Computed values

## Ba2InF7 (P21/c)
r2SCAN meta-GGA results
maximum polar LO phonon wavenumber: 457 1/cm

## cubic perovskite CsCaF3 (Pm-3m)
r2SCAN meta-GGA results
theoretical E_g (direct): 8.07 eV

## Sr2TeSe (R-3m)
r²SCAN+rVV10 results
theoretical E_g (direct): 2.77 eV
theoretical band-gap energy (incl. SOC): 1.88 eV

## Tl4ThTe4 (C2/m)
r²SCAN+rVV10 results
specific isochoric heat capacity c_v at T = 298 K: 0.142 J/(g K)